Calculated properties

compound	system	theory	remark	result
the reaction H2* → 2 H* on Rh(211) precovered with 2.2 acac per nm²	1.78 nm² cell, acac: acetylacetonate	harmonic transition-state theory on r2SCAN+rVV10//rev-vdW-DF2	the same calculation in rev-vdW-DF2 missed its lab check on clean surfaces' barriers; it may split as it lands; the slab's lower magnetic state isn't used	log10 of the forward rate constant in s⁻¹ at 200 °C 13.0; log10 of the forward rate constant in s⁻¹ at 300 °C 13.1; log10 of the forward rate constant in s⁻¹ at 400 °C 13.1
reaction Ru(cymene)(chd)* → Ru(cyclo[C(CH(CH3)2)CHCHC(CH2)CHCH])(chd)* + H* on Ru(0001) precovered with 5.0 O per nm²	1.59 nm² cell, chd: 1,3-cyclohexadiene, cymene: p-cymene	harmonic transition-state theory on r2SCAN+rVV10//rev-vdW-DF2	the same calculation in rev-vdW-DF2 missed its lab check on clean surfaces' barriers; may be too fast, as any rise to the separated fragments isn't counted	log10 of the forward rate constant in s⁻¹ at 200 °C 10.8; log10 of the forward rate constant in s⁻¹ at 300 °C 11.1; log10 of the forward rate constant in s⁻¹ at 400 °C 11.3
reaction Al(dmap)I2* → AlI2* + dmap* on Al/Cu-terminated η2-CuAl(001) (axes b < c < a)	dmap: 1-dimethylamino-2-propoxide	harmonic transition-state theory on optB88-vdW//rev-vdW-DF2	the same calculation in rev-vdW-DF2 missed its lab check on barriers	log10 of the forward rate constant in s⁻¹ at 200 °C 5.0; log10 of the forward rate constant in s⁻¹ at 300 °C 6.5; log10 of the forward rate constant in s⁻¹ at 400 °C 7.5; log10 of the site-normalized backward rate constant in s⁻¹ at unit coverages, 300 °C 8.8; log10 of the reactive sticking coefficient at 300 °C 0.0
the reaction Ni(iPr-amd)2* → Ni(CH3CH(CH3)NC(CH2)NCH(CH3)CH3)(iPr-amd)* + H* on Ni/Si-terminated NiSi(111) precovered with 7.8 Ni per nm²	1.54 nm² cell, iPr-amd: N,N'-diisopropylacetamidinate	harmonic transition-state theory on RPBE//rev-vdW-DF2	the surface itself rearranges; close to its periodic image, so may depend on the cell's size; may be too fast, as any rise to the separated fragments isn't counted	log10 of the forward rate constant in s⁻¹ at 200 °C 5.3; log10 of the forward rate constant in s⁻¹ at 300 °C 6.6; log10 of the forward rate constant in s⁻¹ at 400 °C 7.5; log10 of the reactive sticking coefficient at 300 °C -11.4
reaction SiH4* + Cl* → SiH3* + HCl* on Si-terminated MnP-type RhSi(011) (axes b < a < c) precovered with 8.8 Cl per nm²	1.58 nm² of surface per periodic cell	harmonic transition-state theory on r2SCAN+rVV10//rev-vdW-DF2	the same calculation in rev-vdW-DF2 missed its lab check on clean surfaces' barriers; DFT didn't follow the whole path	base-10 logarithm of the per-site forward rate constant in s⁻¹ at 200 °C and unit coverages 2.4; base-10 logarithm of the per-site forward rate constant in s⁻¹ at 300 °C and unit coverages 3.8; base-10 logarithm of the per-site forward rate constant in s⁻¹ at 400 °C and unit coverages 4.8; log10 of the site-normalized backward rate constant in s⁻¹ at unit coverages, 300 °C 0.7
the reaction CH2CHCH(CH2)O* + O* → CH2CCH(CH2)O* + OH* on Ir(100)	-	harmonic transition-state theory on optB88-vdW//rev-vdW-DF2	the same calculation in rev-vdW-DF2 missed its lab check on barriers	base-10 logarithm of the per-site forward rate constant in s⁻¹ at 200 °C and unit coverages 1.6; base-10 logarithm of the per-site forward rate constant in s⁻¹ at 300 °C and unit coverages 3.6; base-10 logarithm of the per-site forward rate constant in s⁻¹ at 400 °C and unit coverages 5.0; log10 of the site-normalized backward rate constant in s⁻¹ at unit coverages, 300 °C 2.8
elementary step CHOH* → HCO* + H* at the Hf/N-terminated (100) surface of HfN	-	harmonic transition-state theory on r2SCAN+rVV10//rev-vdW-DF2	the same calculation in rev-vdW-DF2 missed its lab check on barriers	log10 of the forward rate constant in s⁻¹ at 200 °C 7.1; log10 of the forward rate constant in s⁻¹ at 300 °C 8.0; log10 of the forward rate constant in s⁻¹ at 400 °C 8.6; log10 of the site-normalized backward rate constant in s⁻¹ at unit coverages, 300 °C -6.3
reaction H2* + Br* → HBr* + H* on Si/Ti-terminated C54-TiSi2(131) (axes a < b < c)	-	harmonic transition-state theory on optB88-vdW//rev-vdW-DF2	the same calculation in rev-vdW-DF2 missed its lab check on barriers; DFT didn't follow the whole path	base-10 logarithm of the per-site forward rate constant in s⁻¹ at 200 °C and unit coverages -5.6; base-10 logarithm of the per-site forward rate constant in s⁻¹ at 300 °C and unit coverages -2.5; base-10 logarithm of the per-site forward rate constant in s⁻¹ at 400 °C and unit coverages -0.3; log10 of the site-normalized backward rate constant in s⁻¹ at unit coverages, 300 °C 12.1
the reaction Si2Cl6* → SiCl2SiCl3* + Cl* on Ni-terminated δ-Ni2Si(100) (axes b < a < c) precovered with 22.9 Ni per nm²	1.05 nm² cell	harmonic transition-state theory on RPBE//rev-vdW-DF2	the saddle is mainly another motion than the bond's breaking; may be too fast, as any rise to the separated fragments isn't counted; the reactant is unbound in this method, so this means little	log10 of the forward rate constant in s⁻¹ at 200 °C 11.2; log10 of the forward rate constant in s⁻¹ at 300 °C 11.4; log10 of the forward rate constant in s⁻¹ at 400 °C 11.5
reaction Al(dmap)(CH3)2* → Al(CH3)2* + dmap* on Al/Cu-terminated θ-CuAl2(101)	dmap: 1-dimethylamino-2-propoxide	harmonic transition-state theory on RPBE//rev-vdW-DF2	DFT didn't follow the whole path	log10 of the forward rate constant in s⁻¹ at 200 °C 3.2; log10 of the forward rate constant in s⁻¹ at 300 °C 4.8; log10 of the forward rate constant in s⁻¹ at 400 °C 6.0; log10 of the site-normalized backward rate constant in s⁻¹ at unit coverages, 300 °C 6.0; log10 of the reactive sticking coefficient at 300 °C -12.1
the reaction Ti(NH2)Cp2* → TiCp2* + NH2* on N/Ti-terminated TiN(100)	-	harmonic transition-state theory on RPBE//rev-vdW-DF2	-	log10 of the forward rate constant in s⁻¹ at 200 °C -2.3; log10 of the forward rate constant in s⁻¹ at 300 °C 0.4; log10 of the forward rate constant in s⁻¹ at 400 °C 2.4; log10 of the site-normalized backward rate constant in s⁻¹ at unit coverages, 300 °C 8.2
the reaction Co(CH2CHCH2)(CO)3* → Co(CO)3* + CH2CHCH2* on Si-terminated CoSi2(111) precovered with 5.4 CH3 per nm²	1.49 nm² cell	harmonic transition-state theory on r2SCAN+rVV10//rev-vdW-DF2	the same calculation in rev-vdW-DF2 missed its lab check on clean surfaces' barriers; the surface itself rearranges; the barrier may be far too high, as the path may not begin at the reactant's lowest pose; a lower path may have been missed; may be too fast, as any rise to the separated fragments isn't counted	log10 of the forward rate constant in s⁻¹ at 200 °C -6.2; log10 of the forward rate constant in s⁻¹ at 300 °C -2.3; log10 of the forward rate constant in s⁻¹ at 400 °C 0.5
Al(CH3)BrCl* → Al(CH3)Cl* + Br* on D0₂₃-ZrAl3(110), Al-terminated	-	harmonic transition-state theory on optB88-vdW//rev-vdW-DF2	the same calculation in rev-vdW-DF2 missed its lab check on barriers	log10 of the forward rate constant in s⁻¹ at 200 °C 11.8; log10 of the forward rate constant in s⁻¹ at 300 °C 12.0; log10 of the forward rate constant in s⁻¹ at 400 °C 12.0; log10 of the site-normalized backward rate constant in s⁻¹ at unit coverages, 300 °C 11.4; log10 of the reactive sticking coefficient at 300 °C 0.0
the reaction Mo(Cp)* → Mo(cyclo[CCHCHCHCH])* + H* on Mo/Si-terminated tetragonal MoSi2(110)	-	harmonic transition-state theory on optB88-vdW//rev-vdW-DF2	the same calculation in rev-vdW-DF2 missed its lab check on barriers	log10 of the forward rate constant in s⁻¹ at 200 °C 3.8; log10 of the forward rate constant in s⁻¹ at 300 °C 5.2; log10 of the forward rate constant in s⁻¹ at 400 °C 6.2; log10 of the site-normalized backward rate constant in s⁻¹ at unit coverages, 300 °C 8.0
the reaction SiH3CH3* → SiH2CH3* + H* on Si-terminated Mo3Si(110) precovered with 7.4 Br per nm²	1.35 nm² cell	harmonic transition-state theory on optB88-vdW//rev-vdW-DF2	the same calculation in rev-vdW-DF2 missed its lab check on clean surfaces' barriers; the layer rearranges into a higher form than its reference, and a lower one may exist	log10 of the forward rate constant in s⁻¹ at 200 °C -0.8; log10 of the forward rate constant in s⁻¹ at 300 °C 1.2; log10 of the forward rate constant in s⁻¹ at 400 °C 2.6; log10 of the site-normalized backward rate constant in s⁻¹ at unit coverages, 300 °C 8.8; log10 of the reactive sticking probability at 300 °C, assuming no blocking by the layer -11.0
cleavage of chlorine from surface-bound SiCl2N(CH3)2, with SiClN(CH3)2 and Cl both staying adsorbed, on Mo5Si3(110) terminated by silicon	-	harmonic transition-state theory on RPBE//rev-vdW-DF2	-	log10 of the forward rate constant in s⁻¹ at 200 °C 8.8; log10 of the forward rate constant in s⁻¹ at 300 °C 9.6; log10 of the forward rate constant in s⁻¹ at 400 °C 10.1; log10 of the site-normalized backward rate constant in s⁻¹ at unit coverages, 300 °C 1.8
reaction Mo(PhEt)2* → Mo(PhEt)* + PhEt* on Mo(110) precovered with 0.6 PhEt per nm²	1.75 nm² cell, PhEt: ethylbenzene	harmonic transition-state theory on optB88-vdW//rev-vdW-DF2	the same calculation in rev-vdW-DF2 missed its lab check on clean surfaces' barriers; the path may rise further; only an estimate, as no saddle converged; may be too fast, as any rise to the separated fragments isn't counted	log10 of the forward rate constant in s⁻¹ at 200 °C 2.6; log10 of the forward rate constant in s⁻¹ at 300 °C 4.4; log10 of the forward rate constant in s⁻¹ at 400 °C 5.6
Al–N(CH3)2 bond cleavage in Al(N(CH3)2)(Cp)*, giving Al(Cp)* and N(CH3)2*, on Al-terminated NiAl(100)	-	harmonic transition-state theory on RPBE//rev-vdW-DF2	an adsorbate's ring lies on the surface, and has nearly left its metal	log10 of the forward rate constant in s⁻¹ at 200 °C 2.0; log10 of the forward rate constant in s⁻¹ at 300 °C 3.9; log10 of the forward rate constant in s⁻¹ at 400 °C 5.3; log10 of the site-normalized backward rate constant in s⁻¹ at unit coverages, 300 °C 3.2
I loss from SiI3* to give SiI2* and I* on the Si-terminated (210) facet of HfSi (axis convention b < c < a)	-	harmonic transition-state theory on rev-vdW-DF2	this method missed its lab check on barriers; an adsorbate has partly split; further bonds break past the saddle	log10 of the forward rate constant in s⁻¹ at 200 °C 12.1; log10 of the forward rate constant in s⁻¹ at 300 °C 12.1; log10 of the forward rate constant in s⁻¹ at 400 °C 12.1
reaction TiCpCl3* → Ti(cyclo[CCHCHCHCH])Cl3* + H* on Al-terminated Al3Ti(110) precovered with 2.9 CH3CH(CH2)CH3 per nm²	1.4 nm² of surface per periodic cell	harmonic transition-state theory on rev-vdW-DF2	this method missed its lab check on clean surfaces' barriers; the program warned about an electronic state; the layer rearranges into a higher form than its reference, and a lower one may exist; the search may have missed a lower arrangement of the layer; may be too fast, as any rise to the separated fragments isn't counted	log10 of the forward rate constant in s⁻¹ at 200 °C 1.9; log10 of the forward rate constant in s⁻¹ at 300 °C 3.7; log10 of the forward rate constant in s⁻¹ at 400 °C 4.9
reaction Co(CH2CHCH2)(CO)3* → Co(CO)3* + CH2CHCH2* on Co/Si-terminated CoSi(100) precovered with 15.4 H per nm²	1.56 nm² of surface per periodic cell	harmonic transition-state theory on rev-vdW-DF2	this method missed its lab check on clean surfaces' barriers; an adsorbed state may be short-lived; DFT didn't follow the whole path; may be too fast, as any rise to the separated fragments isn't counted	log10 of the forward rate constant in s⁻¹ at 200 °C 5.8; log10 of the forward rate constant in s⁻¹ at 300 °C 7.1; log10 of the forward rate constant in s⁻¹ at 400 °C 8.1
reaction NbCp2* → Nb(Cp)* + (Cp)* on Si-terminated NbSi2(10-12)	-	harmonic transition-state theory on rev-vdW-DF2	this method missed its lab check on barriers; an adsorbate's ring lies on the surface, and has nearly left its metal	log10 of the forward rate constant in s⁻¹ at 200 °C 11.3; log10 of the forward rate constant in s⁻¹ at 300 °C 11.7; log10 of the forward rate constant in s⁻¹ at 400 °C 11.9
the reaction Ta(HCl)NCl3* → TaNCl3* + HCl* on N-terminated ε-TaN(10-11)	-	harmonic transition-state theory on optB88-vdW//rev-vdW-DF2	the same calculation in rev-vdW-DF2 missed its lab check on barriers; a reactant or product has no intact minimum	log10 of the forward rate constant in s⁻¹ at 200 °C 11.8; log10 of the forward rate constant in s⁻¹ at 300 °C 12.1; log10 of the forward rate constant in s⁻¹ at 400 °C 12.3
surface step Ti(C6H6)(ads) → Ti(ads) + C6H6(ads) on Ti5Si3(0001) with mixed Si/Ti termination	-	harmonic transition-state theory on optB88-vdW//rev-vdW-DF2	the same calculation in rev-vdW-DF2 missed its lab check on barriers; the program warned about an electronic state	log10 of the forward rate constant in s⁻¹ at 200 °C 2.7; log10 of the forward rate constant in s⁻¹ at 300 °C 4.5; log10 of the forward rate constant in s⁻¹ at 400 °C 5.8; log10 of the site-normalized backward rate constant in s⁻¹ at unit coverages, 300 °C 8.3
elementary step AlHF2* → AlHF* + F* at the Al/Ru-terminated (110) surface of RuAl	-	harmonic transition-state theory on optB88-vdW//rev-vdW-DF2	the same calculation in rev-vdW-DF2 missed its lab check on barriers	log10 of the forward rate constant in s⁻¹ at 200 °C 7.9; log10 of the forward rate constant in s⁻¹ at 300 °C 8.8; log10 of the forward rate constant in s⁻¹ at 400 °C 9.5; log10 of the site-normalized backward rate constant in s⁻¹ at unit coverages, 300 °C 12.6; log10 of the reactive sticking coefficient at 300 °C 0.0